Computed values

compound; case; theory; remark; result
amorphous Ga-Zn oxide (Ga:Zn = 5:1); "Ga atom (bonded to 5 O; 3.31 Å from the defect) at an O vacancy holding one H (charge +1; as H on metal; the missing O was bonded to 3 Ga; nearest metals Ga at 1.7 Å, Ga at 2.3 Å, Ga at 2.5 Å, Ga at 2.9 Å and Ga at 3.3 Å)"; HSE06 on r2SCAN geometries; "such values missed their lab check; a learned potential made the glass"; gallium-71 quadrupolar coupling C_Q 15.1 MHz
amorphous mixed oxide of indium, gallium and zinc in the atomic proportions 1:4:1; Ga atom (bonded to 5 O at 1.83 to 2.17 Å) (the lower in coupling of 2 such), pristine, quenched model 7; r2SCAN; "such values missed their lab check; a learned potential made the glass"; "gallium-71 quadrupolar coupling C_Q 17.8 MHz; EFG asymmetry parameter η 0.34"
amorphous In-Ga oxide (In:Ga = 1:2); "Ga atom (bonded to 5 O; 3.83 Å from the defect) at an O vacancy with one H 2.3 Å away (charge -1; as H on metal; the missing O was bonded to 1 In and 3 Ga; the metals nearest to the vacant site are Ga at 1.6 Å, Ga at 1.7 Å, Ga at 2.3 Å, In at 2.7 Å and Ga at 3.3 Å)"; r2SCAN; "such values missed their lab check; a learned potential made the glass; metals trap two of the electrons, and in HSE06 such forms are almost never as stable as charge +1; the sign means little, as η is near 1"; "gallium-71 quadrupolar coupling C_Q -16.5 MHz; EFG asymmetry parameter η 0.92"
Ga2O3 in the amorphous state; "Ga atom (bonded to 4 O; 2.96 Å from the defect) at an O vacancy (charge 0; the missing O was bonded to 3 Ga; nearest metals Ga at 1.4 Å, Ga at 1.7 Å, Ga at 2.3 Å, Ga at 3.0 Å and Ga at 3.6 Å)"; LAK on r2SCAN geometries; "such values missed their lab check; a learned potential made the glass; the sign means little, as η is near 1"; gallium-71 quadrupolar coupling C_Q 15.5 MHz
amorphous Ga-Zn mixed oxide with a molar Ga-to-Zn ratio of 1:1; "Ga atom (bonded to 4 O; 3.70 Å from the defect) at interstitial H (charge -1; as H on metal; nearest metals Zn at 1.6 Å, Zn at 1.7 Å, Ga at 3.2 Å, Ga at 3.2 Å and Ga at 3.5 Å)"; r2SCAN; "such values missed their lab check; a learned potential made the glass; usually not the lowest form at this charge; includes a lasting rearrangement of the glass"; "gallium-71 quadrupolar coupling C_Q 5.8 MHz; EFG asymmetry parameter η 0.77"
amorphous In-Ga mixed oxide with a molar In-to-Ga ratio of 1:5; "Ga atom (bonded to 5 O; 3.98 Å from the defect) at interstitial H (charge -1; as H on metal; nearest metals Ga at 1.5 Å, Ga at 2.7 Å, Ga at 2.9 Å, In at 3.2 Å and Ga at 3.3 Å)"; HSE06 on r2SCAN geometries; "such values missed their lab check; a learned potential made the glass; usually not the lowest form at this charge; includes a lasting rearrangement of the glass"; gallium-71 quadrupolar coupling C_Q -28.0 MHz
amorphous Ga-Zn mixed oxide with a molar Ga-to-Zn ratio of 2:1; "Ga atom (bonded to 4 O; to 5 O without the defect; 2.14 Å from the defect) at an O vacancy (charge +2; the missing O was bonded to 2 Ga and 2 Zn; nearest metals Ga at 2.1 Å, Ga at 2.3 Å, Zn at 2.4 Å, Zn at 2.7 Å and Ga at 3.6 Å)"; HSE06 on r2SCAN geometries; "such values missed their lab check; a learned potential made the glass"; gallium-71 quadrupolar coupling C_Q -14.3 MHz